Computed values

Crystal & Space group & Functional & Remark & SiO2–GeO2 mixing energy (C2/c endmembers as reference) [meV/atom] \\
\hline
triclinic ordered Si0.125Ge0.875O2 & P1, No. 1 & CAM-B3LYP+SOC & doubtful: it includes the strain energy of another functional's geometry & 2.508 \\
Si2GeO6 & Cc & r2SCAN+D3(BJ)-ATM & doubtful: it includes the strain energy of another functional's geometry & 9.319 \\